Relaxed structures from a DFT study of Re on Mg's site in Mg3CdTe4 (P-43m)

They can include metastable forms and reference structures, such as a clean host or a free molecule. Learned potentials proposed many of the starting structures, and made any amorphous part.

A periodic cell (Cd6Mg17ReTe24, charge +4, net moment 1 μB), relaxed in HSE06:
48
Lattice="6.4584 -6.4584 6.4584 6.4584 -6.4584 -6.4584 6.4584 12.9167 0" pbc="T T T"
Te 11.313 -1.679 -4.787
Te 8.055 1.672 -4.753
Te 11.327 4.78 -4.75
Te 7.924 -4.663 -4.649
Mg 9.79 0.076 -3.354
Mg 9.589 6.376 -3.355
Re 6.457 -3.225 -3.203
Mg 12.948 3.113 -3.222
Mg 9.753 -6.557 -3.111
Te 4.987 -4.68 -1.772
Te 7.929 -1.775 -1.766
Te 11.289 -4.807 -1.677
Te 14.601 -1.64 -1.608
Te 11.29 1.581 -1.623
Te 4.801 1.699 -1.631
Te 14.578 4.756 -1.633
Te 8.092 4.865 -1.63
Cd 13.141 -6.254 -0.168
Mg 16.112 3.072 -0.054
Mg 9.688 3.224 -0.087
Mg 3.273 3.384 -0.05
Mg 16.152 -3.234 0.032
Cd 12.958 -0.023 -0.023
Cd 6.431 6.466 -0.019
Mg 9.789 -3.315 0.063
Mg 9.587 9.772 0.063
Cd 6.285 0.213 0.171
Cd 13.092 6.232 0.172
Te 8.112 -4.835 1.613
Te 4.808 -1.634 1.621
Te 11.265 -1.6 1.59
Te 8.164 1.624 1.602
Te 11.211 4.826 1.601
Te 8.114 8.055 1.591
Te 14.531 1.673 1.665
Te 11.449 -8.249 1.8
Mg 6.465 -3.234 3.192
Mg 12.888 -3.122 3.232
Mg 9.715 -0.001 3.229
Mg 6.567 3.234 3.223
Mg 12.807 3.209 3.215
Mg 9.666 6.457 3.228
Mg 9.628 -6.366 3.347
Te 4.862 -4.82 4.786
Te 8.064 -1.646 4.786
Te 14.544 4.793 4.77
Te 11.243 1.627 4.855
Cd 12.698 6.236 6.282

A periodic cell (Cd6Mg17ReTe24, charge +1, net moment 2 μB), relaxed in HSE06 with forces of up to 0.14 eV/Å left:
48
Lattice="6.4584 -6.4584 6.4584 6.4584 -6.4584 -6.4584 6.4584 12.9167 0" pbc="T T T"
Cd 6.427 -6.365 -6.378
Te 8.105 1.632 -4.799
Te 11.29 4.853 -4.795
Te 8.118 -4.717 -4.69
Re 6.468 -3.231 -3.284
Mg 9.748 -0.015 -3.3
Mg 9.646 6.498 -3.294
Mg 9.779 -6.477 -3.18
Mg 12.931 3.226 -3.23
Te 4.86 -4.637 -1.775
Te 8.061 -1.794 -1.794
Te 11.278 1.617 -1.655
Te 8.115 4.858 -1.659
Te 11.282 -11.235 -1.615
Te 8.106 -8.063 -1.638
Te 11.378 -4.88 -1.597
Te 14.582 -1.634 -1.643
Te 4.834 1.631 -1.642
Cd 6.448 -6.383 -0.087
Cd 6.485 -0.058 -0.091
Mg 9.748 -3.297 -0.023
Mg 16.159 -3.217 0.016
Mg 3.175 -3.135 -0.014
Cd 12.915 -0.019 -0.03
Mg 9.695 3.238 -0.029
Mg 16.096 3.211 0.012
Mg 3.306 3.278 0.001
Cd 6.485 6.494 -0.031
Cd 12.967 -6.532 0.085
Te 8.087 -4.812 1.599
Te 4.846 -1.623 1.601
Te 11.264 -1.639 1.604
Te 8.109 1.581 1.56
Te 14.482 1.668 1.632
Te 4.914 4.813 1.634
Te 11.279 4.898 1.562
Te 8.122 8.12 1.612
Te 11.287 -8.175 1.789
Mg 6.467 -3.217 3.222
Mg 12.917 -3.202 3.219
Mg 9.689 0.001 3.225
Mg 6.533 3.181 3.22
Mg 12.858 3.296 3.217
Mg 9.704 6.483 3.228
Mg 9.613 -6.413 3.282
Te 8.109 -1.654 4.841
Te 11.274 1.652 4.817
Te 14.47 4.9 4.856

A periodic cell (Cd6Mg17ReTe24, charge +1), relaxed in HSE06 with forces of up to 0.17 eV/Å left:
48
Lattice="6.4584 -6.4584 6.4584 6.4584 -6.4584 -6.4584 6.4584 12.9167 0" pbc="T T T"
Te 8.104 1.65 -4.804
Te 11.289 4.832 -4.803
Te 7.991 -4.712 -4.72
Mg 9.726 -0.01 -3.297
Mg 9.669 6.494 -3.295
Mg 9.708 -6.448 -3.185
Re 6.465 -3.218 -3.24
Mg 12.937 3.219 -3.234
Te 4.929 -4.701 -1.744
Te 8.008 -1.734 -1.745
Te 11.279 1.615 -1.66
Te 8.116 4.865 -1.663
Te 11.276 -11.246 -1.643
Te 8.114 -8.09 -1.622
Te 11.344 -4.861 -1.613
Te 14.578 -1.63 -1.647
Te 4.821 1.654 -1.623
Cd 13 -6.484 0.026
Cd 6.481 -6.435 -0.031
Mg 9.713 -3.29 -0.015
Mg 16.157 -3.218 0.002
Mg 3.22 -3.146 -0.016
Cd 6.453 -0.005 -0.034
Cd 12.915 -0.017 -0.03
Cd 19.313 0.046 0.027
Mg 9.695 3.239 -0.041
Mg 16.134 3.202 0.018
Mg 3.258 3.28 0.018
Cd 6.482 6.492 -0.029
Te 8.106 -4.836 1.629
Te 4.825 -1.599 1.629
Te 11.264 -1.643 1.595
Te 8.125 1.6 1.577
Te 14.495 1.667 1.633
Te 4.897 4.813 1.634
Te 11.265 4.88 1.577
Te 8.127 8.124 1.596
Te 11.398 -8.178 1.736
Mg 6.466 -3.217 3.218
Mg 12.913 -3.196 3.222
Mg 9.704 -0.001 3.217
Mg 6.526 3.19 3.22
Mg 12.865 3.289 3.218
Mg 9.689 6.485 3.217
Mg 9.683 -6.444 3.274
Te 8.049 -8.035 4.843
Te 8.118 -1.648 4.813
Te 11.277 1.65 4.813

A periodic cell (Cd6Mg17ReTe24, charge +1, net moment 4 μB), relaxed in HSE06:
48
Lattice="6.4584 -6.4584 6.4584 6.4584 -6.4584 -6.4584 6.4584 12.9167 0" pbc="T T T"
Cd 12.88 6.479 -6.396
Te 8.095 1.688 -4.81
Te 11.299 4.793 -4.81
Te 8.09 -4.834 -4.623
Mg 9.794 0.099 -3.315
Mg 9.601 6.383 -3.315
Mg 9.804 -6.551 -3.18
Re 6.466 -3.216 -3.233
Mg 12.99 3.227 -3.237
Te 4.839 -4.824 -1.84
Te 8.091 -1.606 -1.842
Te 14.58 -1.614 -1.657
Te 11.306 -11.239 -1.59
Te 8.166 -8.121 -1.597
Te 11.345 -4.863 -1.62
Te 4.77 1.688 -1.597
Te 11.327 1.669 -1.639
Te 8.069 4.809 -1.643
Cd 6.478 -6.456 -0.08
Mg 3.246 -3.195 -0.098
Mg 9.684 -3.24 -0.1
Cd 6.455 0.02 -0.077
Mg 16.158 -3.22 -0.028
Cd 12.922 -0.011 -0.023
Mg 9.695 3.238 -0.017
Cd 6.478 6.486 -0.022
Mg 9.721 -9.705 0.101
Cd 12.975 -6.459 0.064
Mg 3.216 3.27 0.1
Te 8.065 -4.781 1.555
Te 4.866 -1.653 1.556
Te 11.24 -1.643 1.57
Te 8.114 1.59 1.586
Te 14.505 1.648 1.648
Te 4.889 4.832 1.649
Te 11.275 4.891 1.583
Te 8.151 8.125 1.574
Te 11.303 -8.057 1.839
Mg 6.466 -3.217 3.223
Mg 12.86 -3.203 3.217
Mg 9.685 -0.03 3.229
Mg 6.52 3.2 3.22
Mg 12.869 3.279 3.216
Mg 9.709 6.511 3.23
Mg 9.587 -6.339 3.282
Te 8.046 -8.034 4.833
Te 11.276 1.631 4.802
Te 8.087 -1.655 4.867

A periodic cell (Cd6Mg17ReTe24, net moment 1 μB), relaxed in HSE06 with forces of up to 0.13 eV/Å left:
48
Lattice="6.4584 -6.4584 6.4584 6.4584 -6.4584 -6.4584 6.4584 12.9167 0" pbc="T T T"
Cd 6.475 -6.396 -6.391
Te 8.102 1.644 -4.814
Te 11.293 4.843 -4.804
Te 8.137 -4.789 -4.714
Re 6.48 -3.244 -3.364
Mg 9.671 -0.039 -3.252
Mg 9.75 -6.489 -3.186
Mg 12.933 3.223 -3.231
Mg 9.716 6.524 -3.245
Te 4.925 -4.647 -1.781
Te 7.988 -1.784 -1.803
Te 11.267 1.614 -1.659
Te 8.121 4.861 -1.664
Te 11.29 -11.251 -1.601
Te 8.102 -8.09 -1.62
Te 11.333 -4.845 -1.606
Te 14.57 -1.63 -1.646
Te 4.838 1.657 -1.626
Cd 6.435 -6.377 -0.095
Mg 9.659 -3.251 -0.056
Cd 6.495 -0.063 -0.097
Mg 9.69 -9.668 0.046
Mg 3.257 -3.179 -0.044
Mg 16.159 -3.216 0.01
Cd 12.909 -0.009 -0.018
Mg 9.694 3.24 -0.021
Mg 3.26 3.25 0.027
Cd 6.488 6.485 -0.019
Cd 12.914 -6.506 0.077
Te 8.078 -4.813 1.616
Te 4.855 -1.625 1.618
Te 11.248 -1.642 1.598
Te 8.097 1.602 1.578
Te 14.52 1.647 1.631
Te 4.876 4.837 1.635
Te 11.289 4.88 1.58
Te 8.135 8.124 1.607
Te 11.288 -8.115 1.783
Mg 6.468 -3.219 3.233
Mg 12.915 -3.201 3.214
Mg 9.682 0.003 3.226
Mg 6.493 3.199 3.217
Mg 12.898 3.28 3.211
Mg 9.71 6.484 3.229
Mg 9.648 -6.404 3.271
Te 8.057 -8.049 4.844
Te 11.285 1.652 4.812
Te 8.099 -1.634 4.852

A periodic cell (Cd6Mg17ReTe24, net moment 5 μB), relaxed in HSE06 with forces of up to 0.11 eV/Å left:
48
Lattice="6.4584 -6.4584 6.4584 6.4584 -6.4584 -6.4584 6.4584 12.9167 0" pbc="T T T"
Cd 6.46 -6.44 -6.444
Te 8.133 -4.832 -4.826
Te 11.319 -1.621 -4.827
Te 8.106 1.646 -4.822
Te 11.288 4.839 -4.818
Re 6.47 -3.231 -3.305
Mg 9.724 -6.471 -3.213
Mg 9.702 0 -3.248
Mg 12.928 3.235 -3.236
Mg 9.689 6.485 -3.246
Te 4.834 -4.785 -1.665
Te 8.097 -1.652 -1.672
Te 8.102 4.841 -1.654
Te 11.287 -11.26 -1.617
Te 8.097 -8.083 -1.637
Te 11.31 -4.82 -1.638
Te 14.569 -1.625 -1.643
Te 4.84 1.649 -1.64
Te 11.289 1.64 -1.65
Mg 9.678 -9.678 0.013
Cd 12.933 -6.459 0.018
Cd 6.453 -6.43 -0.035
Mg 3.239 -3.192 -0.016
Mg 9.689 -3.241 -0.019
Mg 16.158 -3.216 0.001
Cd 6.48 -0.01 -0.039
Cd 12.914 -0.005 -0.017
Mg 3.261 3.248 0.007
Mg 9.694 3.241 -0.019
Cd 6.481 6.483 -0.016
Te 11.269 -8.067 1.642
Te 8.085 -4.813 1.621
Te 4.85 -1.624 1.621
Te 11.274 -1.635 1.619
Te 8.109 1.629 1.61
Te 14.532 1.645 1.629
Te 11.278 4.853 1.612
Te 8.114 8.119 1.622
Mg 9.672 -6.422 3.245
Mg 6.468 -3.219 3.235
Mg 12.921 -3.211 3.215
Mg 9.69 0.003 3.226
Mg 6.489 3.222 3.217
Mg 12.901 3.258 3.213
Mg 9.701 6.484 3.228
Te 8.083 -8.076 4.815
Te 8.106 -1.631 4.838
Te 11.285 1.647 4.817

A periodic cell (Cd6Mg17ReTe24, charge +4, net moment 1 μB), relaxed in DD-RSH-CAM:
48
Lattice="6.4584 -6.4584 6.4584 6.4584 -6.4584 -6.4584 6.4584 12.9167 0" pbc="T T T"
Te 11.3 -1.684 -4.78
Te 8.057 1.677 -4.752
Te 11.325 4.776 -4.749
Te 7.934 -4.657 -4.638
Mg 9.786 0.078 -3.351
Mg 9.594 6.373 -3.353
Re 6.457 -3.225 -3.202
Mg 12.95 3.116 -3.221
Mg 9.752 -6.559 -3.106
Te 4.978 -4.676 -1.779
Te 7.937 -1.779 -1.771
Te 11.283 -4.8 -1.68
Te 14.606 -1.643 -1.612
Te 11.286 1.588 -1.627
Te 4.798 1.704 -1.63
Te 14.582 4.751 -1.632
Te 8.096 4.859 -1.634
Cd 13.136 -6.258 -0.166
Mg 16.117 3.07 -0.061
Mg 9.687 3.224 -0.083
Mg 3.27 3.387 -0.058
Mg 16.152 -3.234 0.031
Cd 12.954 -0.024 -0.023
Cd 6.432 6.465 -0.02
Mg 9.786 -3.317 0.065
Mg 9.59 9.773 0.065
Cd 6.291 0.204 0.164
Cd 13.087 6.242 0.166
Te 8.117 -4.834 1.62
Te 4.803 -1.635 1.628
Te 11.262 -1.605 1.594
Te 8.164 1.63 1.605
Te 11.211 4.821 1.604
Te 8.117 8.06 1.595
Te 14.544 1.68 1.672
Te 11.44 -8.255 1.81
Mg 6.464 -3.234 3.19
Mg 12.888 -3.125 3.232
Mg 9.712 0 3.224
Mg 6.566 3.236 3.222
Mg 12.808 3.208 3.215
Mg 9.668 6.455 3.223
Mg 9.63 -6.365 3.351
Te 4.859 -4.82 4.777
Te 8.067 -1.646 4.778
Te 11.238 1.629 4.849
Te 14.55 4.788 4.767
Cd 12.703 6.24 6.284

A periodic cell (Cd6Mg17ReTe24, charge +3, net moment 2 μB), relaxed in DD-RSH-CAM:
48
Lattice="6.4584 -6.4584 6.4584 6.4584 -6.4584 -6.4584 6.4584 12.9167 0" pbc="T T T"
Te 11.329 -1.671 -4.799
Te 8.078 1.669 -4.762
Te 11.301 4.784 -4.762
Te 7.927 -4.707 -4.693
Mg 9.77 0.041 -3.343
Mg 9.612 6.414 -3.342
Re 6.457 -3.228 -3.215
Mg 12.942 3.141 -3.226
Mg 9.731 -6.516 -3.124
Te 4.985 -4.708 -1.747
Te 7.937 -1.755 -1.748
Te 11.31 -4.839 -1.643
Te 14.588 -1.649 -1.626
Te 11.273 1.589 -1.641
Te 4.797 1.687 -1.626
Te 14.584 4.767 -1.628
Te 8.11 4.858 -1.644
Cd 13.104 -6.354 -0.088
Mg 9.69 3.224 -0.063
Mg 9.767 -3.321 0.041
Mg 16.15 -3.234 0.019
Mg 3.155 -3.143 0.04
Cd 12.94 -0.023 -0.026
Mg 16.115 3.1 -0.018
Mg 3.267 3.353 -0.018
Cd 6.447 6.468 -0.025
Cd 6.335 0.122 0.095
Cd 13.043 6.324 0.095
Te 8.121 -4.838 1.633
Te 4.799 -1.629 1.639
Te 11.255 -1.624 1.593
Te 8.139 1.614 1.594
Te 11.237 4.837 1.595
Te 8.125 8.077 1.594
Te 14.51 1.665 1.659
Te 11.447 -8.209 1.761
Mg 6.461 -3.235 3.209
Mg 12.895 -3.148 3.23
Mg 9.713 0.004 3.218
Mg 6.543 3.211 3.226
Mg 12.833 3.238 3.225
Mg 9.667 6.449 3.219
Mg 9.648 -6.405 3.334
Te 4.827 -4.811 4.787
Te 8.096 -1.657 4.785
Te 11.253 1.637 4.835
Te 14.527 4.83 4.81
Cd 12.739 6.344 6.371

A periodic cell (Cd6Mg17ReTe24, charge +2, net moment 1 μB), relaxed in DD-RSH-CAM:
48
Lattice="6.4584 -6.4584 6.4584 6.4584 -6.4584 -6.4584 6.4584 12.9167 0" pbc="T T T"
Te 11.329 -1.663 -4.808
Te 8.088 1.657 -4.783
Te 11.3 4.788 -4.783
Te 7.962 -4.713 -4.725
Mg 9.736 0.009 -3.317
Mg 9.655 6.438 -3.316
Mg 9.716 -6.497 -3.159
Re 6.465 -3.235 -3.227
Mg 12.944 3.16 -3.231
Te 4.969 -4.709 -1.732
Te 7.967 -1.767 -1.735
Te 11.273 1.589 -1.651
Te 8.117 4.852 -1.655
Te 11.32 -4.861 -1.636
Te 14.583 -1.654 -1.642
Te 4.801 1.672 -1.627
Te 14.592 4.769 -1.63
Mg 9.694 3.221 -0.053
Cd 6.545 -6.529 0.019
Cd 13.044 -6.431 -0.028
Mg 9.738 -3.312 0.002
Mg 3.196 -3.165 0.002
Mg 16.153 -3.237 0.01
Cd 6.392 0.047 0.019
Cd 12.934 -0.029 -0.026
Cd 19.27 -0.048 -0.025
Mg 16.141 3.128 0.002
Mg 3.251 3.312 0.002
Cd 6.459 6.468 -0.026
Te 8.126 -4.851 1.629
Te 4.808 -1.628 1.632
Te 11.255 -1.643 1.592
Te 8.123 1.604 1.582
Te 11.264 4.84 1.582
Te 8.133 8.087 1.593
Te 11.427 -8.217 1.732
Te 14.518 1.649 1.65
Mg 6.466 -3.24 3.208
Mg 12.9 -3.175 3.225
Mg 9.706 0 3.209
Mg 6.524 3.195 3.221
Mg 12.86 3.247 3.221
Mg 9.681 6.445 3.21
Mg 9.678 -6.437 3.301
Te 4.829 -4.821 4.793
Te 8.105 -1.657 4.79
Te 11.264 1.636 4.819
Te 14.529 4.841 4.82

A periodic cell (Cd6Mg17ReTe24, charge +1), relaxed in DD-RSH-CAM with forces of up to 0.11 eV/Å left:
48
Lattice="6.4584 -6.4584 6.4584 6.4584 -6.4584 -6.4584 6.4584 12.9167 0" pbc="T T T"
Te 11.315 -1.633 -4.824
Te 8.09 1.664 -4.807
Te 11.301 4.816 -4.803
Te 7.992 -4.71 -4.72
Mg 9.694 -0.001 -3.286
Mg 9.702 6.486 -3.283
Mg 9.681 -6.448 -3.186
Re 6.469 -3.216 -3.232
Mg 12.943 3.2 -3.233
Te 4.945 -4.702 -1.744
Te 7.991 -1.728 -1.744
Te 14.571 -1.639 -1.652
Te 11.27 1.614 -1.662
Te 8.127 4.862 -1.666
Te 8.126 -8.117 -1.621
Te 11.303 -4.836 -1.624
Te 4.81 1.68 -1.618
Cd 6.505 -6.453 -0.018
Cd 12.979 -6.453 0.002
Mg 9.69 -3.263 -0.013
Mg 3.243 -3.172 -0.015
Mg 16.156 -3.218 0
Cd 6.43 0.014 -0.014
Cd 12.926 -0.007 -0.024
Cd 19.333 0.015 0.007
Mg 9.698 3.239 -0.039
Mg 16.168 3.189 0.018
Mg 3.223 3.293 0.015
Cd 6.472 6.48 -0.029
Te 8.121 -4.833 1.64
Te 4.81 -1.603 1.644
Te 11.257 -1.633 1.598
Te 8.108 1.628 1.588
Te 14.536 1.657 1.637
Te 11.283 4.856 1.587
Te 8.135 8.112 1.596
Te 11.399 -8.181 1.74
Mg 6.465 -3.221 3.213
Mg 12.908 -3.181 3.224
Mg 9.701 0.02 3.208
Mg 6.489 3.212 3.217
Mg 12.9 3.27 3.218
Mg 9.69 6.463 3.209
Mg 9.71 -6.443 3.272
Te 8.089 -8.056 4.832
Te 4.828 -4.808 4.803
Te 8.105 -1.629 4.798
Te 11.28 1.658 4.808

A periodic cell (Cd6Mg17ReTe24, net moment 3 μB), relaxed in DD-RSH-CAM:
48
Lattice="6.4584 -6.4584 6.4584 6.4584 -6.4584 -6.4584 6.4584 12.9167 0" pbc="T T T"
Cd 6.488 -6.412 -6.364
Te 11.333 -1.613 -4.814
Te 8.094 1.688 -4.823
Te 11.298 4.793 -4.82
Te 8.125 -4.831 -4.641
Mg 9.768 0.095 -3.293
Mg 9.627 6.389 -3.291
Mg 9.793 -6.534 -3.208
Re 6.469 -3.218 -3.233
Mg 12.988 3.242 -3.236
Te 8.122 -1.601 -1.832
Te 11.27 8.087 -1.831
Te 14.577 -1.616 -1.66
Te 11.31 -11.248 -1.586
Te 8.17 -8.119 -1.606
Te 11.334 -4.847 -1.628
Te 4.769 1.685 -1.604
Te 11.322 1.681 -1.641
Te 8.073 4.796 -1.644
Cd 6.437 -6.431 -0.12
Mg 3.268 -3.214 -0.11
Mg 9.663 -3.22 -0.11
Cd 6.498 -0.005 -0.117
Mg 16.156 -3.219 -0.024
Cd 12.908 -0.014 -0.015
Mg 9.697 3.239 0.002
Cd 6.489 6.487 -0.015
Mg 9.73 -9.684 0.103
Cd 12.903 -6.486 0.096
Mg 3.204 3.25 0.1
Te 8.06 -4.783 1.555
Te 4.872 -1.652 1.556
Te 11.234 -1.65 1.591
Te 8.105 1.609 1.603
Te 14.518 1.634 1.644
Te 11.286 4.874 1.601
Te 8.158 8.13 1.592
Te 11.267 -8.063 1.825
Mg 6.466 -3.218 3.222
Mg 12.862 -3.22 3.22
Mg 9.67 -0.025 3.235
Mg 6.497 3.213 3.219
Mg 12.893 3.268 3.217
Mg 9.722 6.506 3.235
Mg 9.599 -6.356 3.254
Te 8.058 -8.048 4.827
Te 11.277 1.635 4.799
Te 8.081 -1.645 4.871

A periodic cell (Cd6Mg17ReTe24, charge -1, net moment 4 μB), relaxed in DD-RSH-CAM:
48
Lattice="6.4584 -6.4584 6.4584 6.4584 -6.4584 -6.4584 6.4584 12.9167 0" pbc="T T T"
Te 8.094 -4.792 -4.796
Te 11.279 -1.626 -4.832
Te 8.082 1.631 -4.836
Te 11.299 4.821 -4.835
Mg 9.669 -6.445 -3.245
Re 6.463 -3.233 -3.231
Mg 12.904 -3.219 -3.23
Mg 9.658 -0.014 -3.228
Mg 6.45 3.213 -3.23
Mg 12.927 3.235 -3.228
Mg 9.724 6.467 -3.226
Te 4.835 -4.8 -1.67
Te 8.089 -1.661 -1.67
Te 8.107 4.811 -1.651
Te 8.111 11.254 -1.652
Te 8.102 -8.102 -1.632
Te 11.268 -4.804 -1.649
Te 14.558 -1.64 -1.633
Te 4.819 1.636 -1.632
Te 11.276 1.635 -1.647
Mg 9.711 -9.679 0.012
Cd 12.844 -6.489 0.015
Mg 3.269 -3.24 -0.018
Mg 9.65 -3.225 -0.019
Mg 16.15 -3.233 0.016
Cd 0.08 0.023 0.014
Cd 6.504 -0.029 -0.035
Cd 12.905 -0.007 0.001
Mg 3.209 3.216 0.009
Mg 9.691 3.224 0.006
Cd 6.481 6.451 -0.001
Cd 12.876 6.48 -0.035
Te 8.091 -4.835 1.638
Te 4.827 -1.629 1.638
Te 11.268 -1.646 1.64
Te 8.092 1.65 1.649
Te 14.56 1.618 1.629
Te 11.286 4.802 1.65
Te 8.111 8.096 1.64
Te 11.287 -8.131 1.666
Mg 9.708 -6.478 3.212
Mg 6.459 -3.232 3.221
Mg 9.676 -0.004 3.233
Mg 12.931 3.21 3.228
Mg 9.704 6.457 3.236
Te 4.834 -4.831 4.827
Te 8.086 -1.632 4.824
Te 11.282 1.628 4.826

A periodic cell (Cd6Mg17ReTe24, charge -2, net moment 3 μB), relaxed in DD-RSH-CAM:
48
Lattice="6.4584 -6.4584 6.4584 6.4584 -6.4584 -6.4584 6.4584 12.9167 0" pbc="T T T"
Te 8.038 -4.748 -4.752
Te 11.262 -1.622 -4.836
Te 11.304 4.828 -4.845
Mg 9.632 -6.425 -3.271
Re 6.467 -3.232 -3.231
Mg 12.883 -3.212 -3.229
Mg 9.615 -0.038 -3.201
Mg 6.452 3.195 -3.226
Mg 12.927 3.251 -3.226
Mg 9.768 6.492 -3.2
Te 4.895 -4.75 -1.716
Te 11.246 -4.79 -1.656
Te 1.674 -1.674 -1.659
Te 8.031 -1.707 -1.71
Te 11.271 1.636 -1.652
Te 8.112 4.811 -1.657
Te 8.102 -8.101 -1.624
Te 14.553 -1.639 -1.632
Te 4.818 1.633 -1.626
Cd 6.525 -0.056 -0.053
Cd 12.849 6.505 -0.057
Mg 9.749 -9.642 0.029
Cd 12.793 -6.506 0.016
Mg 3.311 -3.264 -0.037
Mg 9.607 -3.204 -0.034
Mg 16.15 -3.233 0.024
Cd 0.131 0.042 0.018
Cd 12.903 0.003 0.01
Mg 3.173 3.182 0.024
Mg 9.689 3.224 0.012
Cd 6.482 6.442 0.006
Te 8.09 -4.843 1.643
Te 14.536 -4.835 1.612
Te 11.271 -1.652 1.642
Te 4.824 -1.624 1.644
Te 14.579 1.617 1.625
Te 8.111 8.1 1.641
Te 11.348 -8.174 1.711
Te 8.087 1.658 1.661
Te 11.289 4.794 1.661
Mg 9.743 -6.498 3.183
Mg 6.458 -3.233 3.214
Mg 9.671 -0.011 3.235
Mg 12.951 3.205 3.229
Mg 9.709 6.464 3.239
Te 4.838 -4.832 4.83
Te 8.081 -1.631 4.824
Te 11.286 1.627 4.826

A periodic cell (Cd6Mg17ReTe24, charge -3, net moment 2 μB), relaxed in DD-RSH-CAM:
48
Lattice="6.4584 -6.4584 6.4584 6.4584 -6.4584 -6.4584 6.4584 12.9167 0" pbc="T T T"
Te 11.251 -1.598 -4.829
Te 11.316 4.823 -4.848
Te 8.044 -4.658 -4.689
Mg 9.631 -6.392 -3.295
Mg 12.875 -3.191 -3.251
Mg 9.611 0 -3.208
Mg 6.448 3.184 -3.226
Mg 12.929 3.266 -3.224
Mg 9.769 6.453 -3.208
Re 6.464 -3.24 -3.108
Te 4.884 -4.82 -1.664
Te 11.237 -4.757 -1.704
Te 14.572 -1.653 -1.664
Te 8.041 -1.647 -1.67
Te 11.282 1.647 -1.653
Te 8.098 4.803 -1.658
Te 8.141 -8.112 -1.631
Te 4.783 1.645 -1.627
Mg 3.304 -3.262 -0.065
Mg 9.618 -3.202 -0.067
Mg 9.77 -9.679 0.034
Cd 12.703 -6.531 0.045
Cd 6.449 -6.446 -0.036
Mg 16.147 -3.233 0.035
Cd 6.479 -0.025 -0.035
Cd 12.911 -0.02 -0.006
Cd 0.21 0.054 0.041
Mg 3.152 3.218 0.03
Mg 9.69 3.228 -0.005
Cd 6.469 6.464 -0.005
Te 8.117 -4.832 1.636
Te 14.519 -4.83 1.608
Te 11.266 -1.668 1.641
Te 4.804 -1.631 1.638
Te 14.585 1.589 1.625
Te 8.112 8.12 1.642
Te 8.086 1.672 1.655
Te 11.292 4.781 1.657
Te 11.332 -8.273 1.787
Mg 9.748 -6.526 3.165
Mg 6.462 -3.23 3.208
Mg 9.664 -0.021 3.223
Mg 12.963 3.184 3.207
Mg 9.717 6.477 3.224
Te 4.851 -4.833 4.807
Te 8.073 -1.627 4.804
Te 11.267 1.648 4.796
Te 14.603 4.752 4.755

A periodic cell (Cd6Mg17ReTe24, charge +5), relaxed in DD-RSH-CAM:
48
Lattice="6.4584 -6.4584 6.4584 6.4584 -6.4584 -6.4584 6.4584 12.9167 0" pbc="T T T"
Te 11.307 -1.719 -4.774
Te 8.048 1.652 -4.724
Te 11.306 4.789 -4.723
Te 7.843 -4.664 -4.648
Mg 9.881 0.132 -3.402
Mg 9.489 6.327 -3.395
Re 6.438 -3.236 -3.224
Mg 12.934 3.111 -3.229
Mg 9.849 -6.62 -3.089
Te 5.019 -4.668 -1.803
Te 7.858 -1.805 -1.81
Te 11.305 -4.79 -1.715
Te 4.804 1.659 -1.679
Te 14.552 4.79 -1.677
Te 14.613 -1.633 -1.587
Te 11.294 1.601 -1.612
Te 8.069 4.845 -1.619
Cd 13.177 -6.219 -0.21
Mg 16.011 3.032 -0.133
Mg 9.676 3.222 -0.086
Mg 3.352 3.415 -0.135
Cd 12.956 -0.016 -0.017
Cd 6.407 6.45 -0.015
Mg 9.873 -3.35 0.097
Mg 16.137 -3.239 0.053
Mg 9.486 9.79 0.09
Cd 6.259 0.262 0.212
Cd 13.083 6.187 0.202
Te 8.094 -4.812 1.564
Te 4.809 -1.672 1.57
Te 11.263 -1.589 1.606
Te 8.175 1.627 1.615
Te 11.18 4.816 1.613
Te 8.088 8.036 1.606
Te 14.509 1.702 1.678
Te 11.492 -8.266 1.799
Mg 6.453 -3.245 3.168
Mg 12.883 -3.121 3.227
Mg 9.696 -0.012 3.241
Mg 12.741 3.182 3.218
Mg 6.611 3.253 3.225
Mg 9.656 6.456 3.235
Mg 9.517 -6.324 3.367
Te 14.504 4.766 4.736
Te 4.851 -4.801 4.779
Te 8.045 -1.679 4.78
Te 11.206 1.612 4.876
Cd 12.63 6.187 6.237

A periodic cell (Cd6Mg17ReTe24, charge +1, net moment 2 μB), relaxed in DD-RSH-CAM:
48
Lattice="6.4584 -6.4584 6.4584 6.4584 -6.4584 -6.4584 6.4584 12.9167 0" pbc="T T T"
Cd 6.427 -6.368 -6.38
Te 8.109 1.637 -4.797
Te 11.286 4.849 -4.792
Te 8.141 -4.726 -4.694
Re 6.469 -3.232 -3.292
Mg 9.748 -0.013 -3.301
Mg 9.644 6.496 -3.294
Mg 9.784 -6.482 -3.176
Mg 12.93 3.226 -3.23
Te 4.845 -4.636 -1.772
Te 8.073 -1.793 -1.79
Te 11.274 1.621 -1.659
Te 8.117 4.853 -1.662
Te 11.277 -11.232 -1.62
Te 8.11 -8.068 -1.642
Te 11.376 -4.874 -1.6
Te 14.585 -1.638 -1.647
Te 4.832 1.637 -1.646
Cd 6.448 -6.385 -0.085
Cd 6.484 -0.055 -0.089
Mg 9.749 -3.298 -0.02
Mg 16.159 -3.217 0.015
Mg 3.173 -3.134 -0.01
Cd 12.914 -0.019 -0.031
Mg 9.695 3.238 -0.029
Mg 16.094 3.21 0.01
Mg 3.309 3.28 -0.002
Cd 6.485 6.494 -0.031
Cd 12.968 -6.53 0.084
Te 8.089 -4.808 1.603
Te 4.844 -1.627 1.606
Te 11.261 -1.643 1.608
Te 8.113 1.586 1.564
Te 14.486 1.671 1.637
Te 4.91 4.809 1.637
Te 11.275 4.894 1.566
Te 8.125 8.124 1.617
Te 11.266 -8.167 1.788
Mg 6.467 -3.217 3.223
Mg 12.918 -3.202 3.218
Mg 9.689 0.001 3.224
Mg 6.533 3.182 3.219
Mg 12.858 3.295 3.217
Mg 9.703 6.483 3.227
Mg 9.609 -6.407 3.285
Te 8.114 -1.657 4.837
Te 11.269 1.656 4.813
Te 14.474 4.895 4.852
